formula & symmetry & functional & TASK-calculated energy separation between the lowest direct gap and the fundamental gap [eV] \\
\hline
monoclinic metaboric acid (HBO2) & P2_1 & TASK & 0.00 \\
triclinic CuHgZnGaSeS3 & P1 & TASK & 0.00 \\
chalcopyrite ZnSiSb2 & - & TASK & 0.16 \\
pyrite-type tin(IV) oxide & Pa-3 & TASK & 0.10 \\
trigonal Mg2HgSe3 & P3m1 & TASK & 0.00 \\